trigonal InGa₃S₄ in P3m1, trigonal was studied in PET-MAD-S 1.6+D3(BJ) (machine-learned potential), where its lowest optical phonon at the zone centre (negative if imaginary) equals 23.43 cm⁻¹. rhombohedral In₄AlP₅ in R3m, rhombohedral (biaxially strained by +2.4% in the (101̄0) plane) was studied in GFN1-xTB (tight binding), where its energy relative to the unstrained cell equals 9.708 meV/atom and its mean in-plane stress, positive in tension equals 2.557 GPa. tetragonal PbSnTe₂ in P4/mmm, tetragonal (uniaxial strain ∥ [100]: +1.5%) was studied in PET-MAD-S 1.6 (machine-learned potential), where its lowest optical phonon at the zone centre (negative if imaginary) equals -50.37 cm⁻¹. Within DFT-r2SCAN, tetragonal Sr₂TiRuO₆ in P4/mmm, tetragonal is found to have a density of states within about 0.2 eV of the Fermi level of 0.134 states/eV per atom, a spin polarisation near the Fermi level of -87.44 % and a largest spin moment on one atom of 1.425 μB. Within r2SCAN+rVV10, tetragonal Co₂PtPd in P4mm, tetragonal (biaxially strained by -3.6% in the (110) plane) is found to have a calculated band gap of 0.00 eV. Mo2Se3Te in Imm2 (-3% biaxial strain in the (010) plane) was studied in r2SCAN+rVV10 (remark: doubtful), where its electron effective mass equals 0.48 electron masses. Within DFT-PBEsol, tetragonal Ti₂CoCu in P4/mmm, tetragonal (remark: doubtful) is found to have a largest spin moment on one atom of 0.490 μB. monoclinic CdZn₂Te₃ in Cm, monoclinic (Cm ordered phase, 39% dissimilar pairs) was studied in DFT-PBE, where its formation energy equals -0.44 eV per atom. Within PET-OMat-S (machine-learned potential), GeSi5 in I-4m2 is found to have a shear modulus (Hill average) of 58.17 GPa, a Young's modulus (Hill average) of 141.3 GPa, an elastic constant C11 of 169.3 GPa, an elastic constant C12 of 26.25 GPa, an elastic constant C13 of 53.24 GPa and an elastic constant C33 of 140.0 GPa. monoclinic germanium carbide in Pm, monoclinic (uniaxial strain ∥ [100]: -1%) was studied in DFT-r2SCAN, where its density of states within about 0.4 eV of the Fermi level equals 0.190 states/eV per atom, its energy relative to the unstrained cell equals 0.940 meV/atom and its uniaxial stress, positive in tension equals -2.230 GPa. Within SevenNet-0 (machine-learned potential), hexagonal TiSiC₂ in P6₃mc, hexagonal is found to have an elastic constant C44 of 45.20 GPa, a Poisson's ratio (Hill average) of 0.345, a longitudinal speed of sound in a polycrystal of 8.804 km/s, a transverse speed of sound in a polycrystal of 4.282 km/s and an elastic Debye temperature of 629.9 K. Within AM05+U, rhombohedral Li₃Fe₃PdO₈ in R3̄m, rhombohedral (biaxially strained by -1.6% in the (0001) plane) is found to have a largest spin moment on one atom of 4.269 μB. monoclinic Cs₃BrI₂ in C2/m, monoclinic (pressure: 1.5 GPa) was studied in PBE+D3(BJ), where its calculated smallest direct gap equals 4.189 eV. tetragonal Pb₂GaSbO₆ in P4/mmm, tetragonal (biaxially strained by -2% in the (100) plane) was studied in PET-OMAD-S (machine-learned potential), where its energy relative to the unstrained cell equals 9.875 meV/atom and its mean in-plane stress, positive in tension equals -6.580 GPa. Within WC, rock-salt CaS in Fm-3m (at 1.5 GPa) is found to have a calculated smallest direct gap of 3.447 eV. As measured, CaS (NaCl type, Fm-3m) at ambient pressure has a smallest direct gap of 5.34 eV (single crystal, 2 K, direct gap at X point). Li2ClI in Amm2 was studied in DFT (LDA) (remark: doubtful), where its hole mass (harmonic mean over directions) equals 0.520 m_e. tetragonal Mn₃CoCu₂Al₆ in P4/mmm, tetragonal (pressure: 10 GPa) was studied in DFT-PBEsol, where its density of states within about 0.4 eV of the Fermi level equals 0.498 states/eV per atom, its spin polarisation near the Fermi level equals -38.95 % and its largest spin moment on one atom equals 1.827 μB. Within DFT-PBE, BeLu2P2S in P-6m2 is found to have a volume of 23.9 Å³ per atom. TiSnSi2O8 in Pmmm was studied in DFT-PBEsol, where its bulk modulus equals 240 GPa. Within DFT-PBE, CuSe3 in P4/mmm (remark: doubtful) is found to have a density of states within about 0.2 eV of the Fermi level of 0.362 states/eV per atom and a mean Fermi velocity of 11.69 10⁵ m/s. Within DFT-PBE, trigonal Mo₂Al₂CN₃ in P3m1, trigonal is found to have a density of states within about 0.2 eV of the Fermi level of 0.330 states/eV per atom. rock-salt LaSb in Fm-3m (+1.5% biaxial strain in the (001) plane) was studied in DFT-PBE (remark: doubtful), where its density of states within about 0.2 eV of the Fermi level equals 0.130 states/eV per atom. Within DFT-PBE, Ni2Zn3Si in Fd-3m (at 6 GPa) is found to have a volume of 12.4 Å³ per atom. CdHgIn2Al2O8 in Pm (-1.6% biaxial strain in the (001) plane) was studied in AM05, where its calculated band gap equals 0.55 eV.